Simulation summary

fluorite CaF₂, Au replacing Ca, each chemical potential set to the energy per atom of the pure element by r²SCAN with HSE06 band edges (remark: not checked against measurements) → formation energy for EF in the middle of the band gap 10.20 eV, lowest-formation-energy charge state at midgap -1 e
AlGa₃P₄ (P4̄3m, No. 215), H at an interstitial site, atomically ordered alloy, each species in equilibrium with its pure elemental phase by r²SCAN with HSE06 band edges (remark: a lower state may be missing; not checked against measurements) → formation energy for EF in the middle of the band gap 1.48 eV, lowest-formation-energy charge state at midgap 1 e
alpha-MoTe₂, Ta at an interstitial site, each chemical potential set to the energy per atom of the pure element by HSE06 hybrid DFT (remark: a lower state may be missing; not converged with the cell's size; a hybrid suits this metal reservoir poorly; not checked against measurements) → formation energy for EF in the middle of the band gap 1.39 eV, lowest-formation-energy charge state at midgap 0.00 e, formation energy at the VBM for charge state +1 1.13 eV, formation energy at the VBM for charge state 0 1.39 eV
Al₅O₁₂Y₃ garnet, Sr replacing Y, each chemical potential set to the energy per atom of the pure element by r²SCAN with HSE06 band edges (remark: not checked against measurements) → formation energy for EF in the middle of the band gap 3.17 eV, lowest-formation-energy charge state at midgap -1 e
2H-MoSe₂ (P6₃/mmc, No. 194), Ag replacing Mo, each chemical potential set to the energy per atom of the pure element by rev-vdW-DF2 with HSE06 band edges (remark: not checked against measurements) → formation energy for EF in the middle of the band gap 5.27 eV, lowest-formation-energy charge state at midgap 0.00 e
Al2SbAs (P-4m2), Sn on Sb's site, an ordered alloy, with the pure elements as reservoirs by rev-vdW-DF2 with HSE06 band edges (remark: not checked against measurements) → formation energy for EF in the middle of the band gap 1.27 eV, lowest-formation-energy charge state at midgap -1 e
BiSbTe₃ (P2/m, No. 10), Gd replacing Bi, atomically ordered alloy, each species in equilibrium with its pure elemental phase by HSE06 hybrid DFT (remark: an unsure finite-size correction; the guest's 4f shell is frozen; not checked against measurements) → formation energy for EF in the middle of the band gap -3.40 eV, lowest-formation-energy charge state at midgap 0.00 e, formation energy at the VBM for charge state 0 -3.40 eV
HfO₄Zr (Cmmm, No. 65), Mn at an interstitial site, each chemical potential set to the energy per atom of the pure element by r²SCAN with HSE06 band edges (remark: a lower state may be missing; not checked against measurements) → formation energy for EF in the middle of the band gap 0.02 eV, lowest-formation-energy charge state at midgap 3 e
O₄SnZn₂ (P4₁22, No. 91), Na replacing Zn, Wyckoff 4a site with 6 O neighbours, mean distance 2.12 Å, chemical potentials set to the elemental phases by r²SCAN with HSE06 band edges (remark: not checked against measurements) → formation energy for EF in the middle of the band gap 1.14 eV, lowest-formation-energy charge state at midgap -1 e
cubic O₃SrTi (Pm3̄m, No. 221), Pd at an interstitial site, each chemical potential set to the energy per atom of the pure element by rev-vdW-DF2 with HSE06 band edges (remark: a lower state may be missing; not checked against measurements) → formation energy for EF in the middle of the band gap 3.07 eV, lowest-formation-energy charge state at midgap 2 e
HfO₄Si (I4₁/amd, No. 141), Ag replacing Hf, each chemical potential set to the energy per atom of the pure element by rev-vdW-DF2 with HSE06 band edges (remark: not checked against measurements) → formation energy for EF in the middle of the band gap 11.11 eV, lowest-formation-energy charge state at midgap -2 e
AlInP₂ (P4̄m2, No. 115), S replacing P, each chemical potential set to the energy per atom of the pure element by HSE06 hybrid DFT (remark: not checked against measurements) → formation energy for EF in the middle of the band gap -0.43 eV, lowest-formation-energy charge state at midgap 1 e, formation energy at the VBM for charge state +1 -1.56 eV, formation energy at the VBM for charge state -1 2.78 eV